Simulation summary

1. CrCePO (space group P4/nmm): r2SCAN states at the Fermi level 0.73 per eV per atom
2. La3Sc5O12 (space group Ia-3d): HSE06 theoretical least direct gap 5.22 eV, theoretical band gap with spin-orbit coupling 5.22 eV